Within scattering in proportion to the density of states in r2SCAN with spin-orbit coupling, zinc-blende HgO (temperature: 300, doping: 20) is found to have a Seebeck coefficient at 300 K and an electron concentration of 10²⁰ cm⁻³ with a scattering rate proportional to the density of states of -252 μV/K and a Seebeck coefficient at 300 K and a hole concentration of 10²⁰ cm⁻³ (scattering rate proportional to the DOS) of 252 μV/K.

orthorhombic Hg2 O3 Te1 (Pma2) was studied in r2SCAN+rVV10, where its largest principal effective mass of holes equals 3.92 m0, its VB1–VB2 splitting at the VBM equals 0.78 eV, its minimum direct CB1–CB2 splitting near the CBM equals 0.18 eV, its minimum splitting between the top two valence bands near the VBM equals 0.42 eV, its energy separation between the CBM and the opposite-spin conduction band edge equals 0.00 eV and its magnitude of the exchange splitting of the valence band edge equals 0.00 eV.

Within r2SCAN with spin-orbit coupling, cubic O3 Sb2 (Fd-3m) is found to have a valley splitting at the valence band maximum (r2SCAN) of 0.000 meV.

Within r2SCAN meta-GGA, trigonal I4 Lu2 O2 Zr1 (P3m1) is found to have an effective mass of electrons of 1.36 m0.

cubic LiPtAs (lithium platinum arsenide) (F-43m) was studied in r2SCAN meta-GGA, where its ρ equals 9.27 g/cm3, its E_compound − E_competing phases equals 145 meV/atom, its energy of cohesion equals 3.92 eV/atom and its Fermi-level density of states equals 0.48 per eV per atom.

rhombohedral K4 Nb3 O12 Sb1 (R3m) was studied in r2SCAN meta-GGA, where its largest squared coupling factor of the longitudinal thickness mode equals 19.0 %, its maximum longitudinal piezoelectric coefficient d_33 equals 20.4 pC/N, its e_33,max equals 4.62 C/m2, its largest transverse piezoelectric stress coefficient e31,f of a film clamped in plane equals 2.60 C/m2, its piezoelectric voltage coefficient g_33 along the direction of its maximum equals 48.0 mV m/N and its max. harvester FoM e31,f²/ε equals 15.8 GPa.

Within r2SCAN meta-GGA, orthorhombic HoCuS2 (holmium copper sulfide) (Pnma) is found to have a static ε_r of 14.6.

cubic La-Yb compound LaYb (Pm-3m) was studied in r2SCAN with the coupling to phonons, where its linear specific heat coefficient at the r2SCAN level equals 12.92 mJ/(mol K²).

Within DFT-LDA, rhombohedral Ba1 H6 Si1 (R-3m) is found to have an attenuation length at a wavelength of 30.4 nm from time-dependent DFT of 93.4 nm, an attenuation length at a wavelength of 58.4 nm from time-dependent DFT of 11.0 nm, a reflectance at a wavelength of 30.4 nm from time-dependent density functional theory of 0.42 %, a reflectance at a wavelength of 58.4 nm from time-dependent density functional theory of 9.0 % and an absorption length ratio L_abs(30.4 nm)/L_abs(58.4 nm) of 8.5.

Within r2SCAN meta-GGA, orthorhombic SmZr2F11 (samarium zirconium fluoride) (Ibam) is found to have an ε_∞ of 2.34, a frequency of the lowest-lying optical mode of 29 cm^-1, a wavenumber of the highest vibrational mode at the Brillouin zone center with TO–LO splitting of 656 cm^-1, a greatest of the three principal refractive indices of 1.54 and a maximum principal value of the zirconium Born effective charge tensor of 5.48 e.

tetragonal LiBiS2 (lithium bismuth sulfide) (I41/amd) was studied in r2SCAN+rVV10, where its ρ equals 5.46 g/cm3, its E_compound − E_competing phases equals 13 meV/atom and its energy of cohesion equals 3.43 eV/atom.

Within Boltzmann equation in r2SCAN+rVV10, with Br's mass set to 35.5, rhombohedral Br1 Er1 O1 (R-3m) (temperature: 300, mass of: Br, mass: 35.5) is found to have a share of κ_lat due to interband phonon tunnelling at 300 K (r2SCAN, Boltzmann equation, mass substitution on one element) of 0.0 %, a four-phonon contribution to the total scattering rate of heat-carrying phonons at 300 K with one element's mass modified (BTE, r2SCAN) of 4 % and a κ-weighted median phonon MFP at 300 K with mass substitution on one element (Boltzmann transport, r2SCAN meta-GGA) of 48.9 nm.

trigonal Ge1 I2 Te3 (P-3m1) was studied in rev-vdW-DF2, where its V/N equals 35.1 Å³ per atom.

Within r2SCAN meta-GGA, rhombohedral Ba2 Nb1 O6 Sb1 (R3) is found to have a V/N of 16.4 Å³ per atom.

Within phonons alone in r2SCAN, at 300 K, BaPdAs (P63/mmc) is found to have an electron MFP at 300 K from r²SCAN of 5.8 nm.

orthorhombic PdF4 (palladium fluoride) (Fdd2) was studied in r2SCAN meta-GGA, where its ρ equals 4.84 g/cm3, its E_compound − E_competing phases equals -104 meV/atom and its energy of cohesion equals 2.89 eV/atom.

Within r2SCAN+rVV10, β-Ag3VO4 is found to have an effective mass of electrons of 0.67 m0.

Within r2SCAN meta-GGA, monoclinic AgAuBr2 (silver gold bromide) (C2/m) is found to have an effective mass of electrons of 0.54 m0.

LiSb3O4Cl2 (Amm2) was studied in HSE06 hybrid DFT, where its calculated min. direct gap equals 3.52 eV and its calculated band gap including spin-orbit coupling equals 2.86 eV.

Within r2SCAN+rVV10, tetragonal Br1 Ca1 F1 Te1 (P4/nmm) is found to have a ρ of 4.66 g/cm3, an E_compound − E_competing phases of 46 meV/atom, an energy of cohesion of 4.23 eV/atom and a Fermi-level density of states of 0.08 per eV per atom.

Within at 0 K, r2SCAN+rVV10, 4H-CdBr2 is found to have a maximum r_ij^S of 0.32 pm/V, a maximum clamped electro-optic figure of merit n³r of 2.3 pm/V and a clamped n³r/ε in the optimal direction (ε parallel to the applied field) of 0.41 pm/V.

RbCaRhH6 (R3m) was studied in r2SCAN meta-GGA, where its formation energy per atom equals -0.49 eV/atom.

Within self-consistent phonons (a learned potential corrected by r2SCAN, on DFT's structure as the potential relaxed it when warm), tetragonal Mg-In compound MgIn2 (I4/mmm) (temperature: 300) is found to have a lowest static phonon frequency in the supercell at 300 K (SCPH, r2SCAN-corrected potential) of -20 cm^-1, a lowest static phonon frequency among unit-cell-doubling modes at 300 K from SCPH using an r²SCAN-corrected interatomic potential of -20 cm^-1, a lowest static optical phonon frequency at Γ (SCPH, r²SCAN-corrected potential, 300 K) of 27 cm^-1, a degree of anharmonicity at 300 K with zero-point vibrations included (SCPH, ML potential corrected to r2SCAN) of 0.50 and a degree of anharmonicity σ at 300 K from SCPH with a machine-learned potential corrected to r2SCAN, neglecting zero-point vibrations of 0.50.

Within r2SCAN meta-GGA, Li2CaTiO4 (Pnma) is found to have a ρ of 2.95 g/cm3, an E_compound − E_competing phases of 32 meV/atom and an energy of cohesion of 5.59 eV/atom.